First-principles data

(010) TiGeO4 surface (Cmmm), 12.9 Å film by GGA-PBE → ionization potential 7.76 eV
Ga3SeS2 (C2/m), 2D form, 2 layers by PBE+D3(BJ) → ionization potential 5.72 eV
(110) ordered Ge0.5Si0.5O2 surface (C2221), 5.0 Å film by vdW-DF-cx → ionization potential 8.44 eV
(11-20) In2GaSb3 surface (P3m1), 9.0 Å film by GGA-PBEsol → ionization potential 4.60 eV
Zn2PI (R3m), 2D form, 1 layer by rev-vdW-DF2 (remark: doubtful) → ionization potential 4.14 eV
(11-20) GaAlNP surface (P3m1), 8.7 Å film by optB86b-vdW → ionization potential 5.12 eV
(001) Ruddlesden-Popper Ba2ZrO4 surface, 20.2 Å film by GGA-PBEsol → ionization potential 3.87 eV
(100) In2GaN3 surface (Cmc21), 10.4 Å film by LDA → ionization potential 5.42 eV
ZrSSe (R3m), 2D form, 2 layers by PBE+D3(BJ) (remark: doubtful) → ionization potential 6.10 eV
(11-20) ordered In0.5Ga0.5As surface (P3m1), 4.2 Å film by GGA-PBE → ionization potential 5.40 eV
(100) Zr4CAs4 surface (I4/mmm), 4.6 Å film by GGA-PBEsol → ionization potential 4.35 eV
Al4P3As (Cm), (010) surface, 3.9 Å film by GGA-PBE → ionization potential 5.97 eV